We ran r2SCAN meta-GGA on Rh_{Mn}[0] in a sheet of RhMn3Te8 (36-atom cell, chemical potentials of the pure elements) (remark: doubtful: it includes the strain energy of another functional's geometry) and found that its ΔE_f is 0.21 eV.
We ran HSE06 hybrid DFT on V_{F}[0] in KTe3O6F (R-3) (44-atom cell, chemical potentials of the pure elements) and found that its ΔE_f is 4.57 eV.
We ran r2SCAN meta-GGA on a neutral Te-on-Se antisite (site 3 of 5) in Cd7ZnSe5Te3 (P3m1) (48-atom cell, from the pure elements) and found that its ΔE_f is 0.43 eV.
We ran rVV10 on V_{Te}[0] (site 1 of 4) in ordered Zr0.75Ti0.25Te2 (C2/m) (24-atom cell, chemical potentials of the pure elements) and found that its ΔE_f is 2.53 eV.